Simulation summary

Formula; Space group; Case; Theory; Remark; Result
ZrCoPt2; -; (100)-cut slab, about 8 Å thick ({110} on the underlying tetragonal axes), with Fe for the outermost Co; GGA-PBEsol; -; work function 4.48 eV
Sc2SeS; R3m; (11-20) surface, 7.3 Å film; GGA-PBEsol; -; surface energy 1.24 J/m2
Ba2CaPt7B2; C2/m; neutral Pt-on-Ba antisite, 36-atom cell, from the pure elements; rev-vdW-DF2; doubtful: it includes the strain energy of another functional's geometry; formation energy 2.83 eV
B20 NiSi (001) surface; -; 11.2 Å film; BLYP; -; density of states within about 0.2 eV of the Fermi level 0.343 states/eV per atom
Mn2Al3Si2; Cm; (010) surface, 6.0 Å film; GGA-PBEsol; -; surface energy 1.94 J/m2
Au3In2Bi2; C2/m; (110) surface, 4.1 Å film; GGA-PBEsol; doubtful: the cells may differ in a second way, such as a distortion that only some of them made, so their differences needn't come from the stated change; work function 4.32 eV
EuAgSeF; -; (101) film, about 11 Å thick, with S for the outermost Se; r²SCAN; -; magnetic moment 1.75 μB/atom
BiBr; #2; Se dopant on a Bi site (Se_Bi) (site 3 of 4), 1 in 16; r²SCAN; -; theoretical gap between filled and empty levels 0.000 eV
Cs2GeCl4Br2; I4/mmm; (101) surface, 11.9 Å film; SCAN+rVV10; -; electron affinity 4.27 eV
ScTiP (100) surface; #129; 13.0 Å film; HSEsol; -; work function 3.84 eV
BaBi3; C2/m; -; MACE-MPA-0 (machine-learned potential); -; formation energy -0.47 eV/atom
Nb3VB4; #8; -; r2SCAN-L; doubtful: it includes the strain energy of another functional's geometry; formation energy -0.76 eV/atom
BaGaAl (11-20) surface; #187; 13.3 Å film; PBEsol+D3(BJ); -; work function 3.14 eV
YGeS; P4/nmm; (101) surface, 10.3 Å film; optB86b-vdW; doubtful; work function 4.44 eV
Y4PdCu2Zn; R-3m; (11-20) surface, 9.8 Å film; GGA-PBEsol; -; surface energy 1.17 J/m2
AgGaTe2; #160; -; HSE; -; density of states within about 0.2 eV of the Fermi level 0.103 states/eV per atom
YLuO3; #161; -; r²SCAN; doubtful; hole mass (harmonic mean over directions) 2.499 m_e
HfPdSi; #62; -; HISS; -; theoretical gap between filled and empty levels 0.000 eV
kappa-phase Zr9Mo4O3; -; Hf dopant on a Zr site (Hf_Zr) (14-fold site), 1 in 18; WC; doubtful: it includes the strain energy of another functional's geometry; substitution energy -0.04 eV
LuPtSn; P31m; neutral Pt-on-Sn antisite, 27-atom cell, from the pure elements; GGA-PBEsol; -; formation energy 0.31 eV
NaCl-type SnSe; -; Co dopant on a Sn site (Co_Sn), 6.25% Co; PBEsol+DMFT; -; "largest lasting moment of a d shell in the paramagnet 1.833 μB; largest instantaneous moment of a d shell 1.913 μB"
Ba2Pd3Ga4Sn; #21; Zn dopant on a Ga site (Zn_Ga) (site 1 of 3), 1 in 12; HSE; doubtful: it includes the strain energy of another functional's geometry; substitution energy 0.20 eV
Ta4AlSi; #124; -; r²SCAN; -; "lattice constant a 6.249 Å; lattice constant c 5.087 Å"
CaSc2O4; #141; -; HLE16; -; "theoretical widest gap near the Fermi level 4.045 eV; theoretical gap between filled and empty levels 4.045 eV"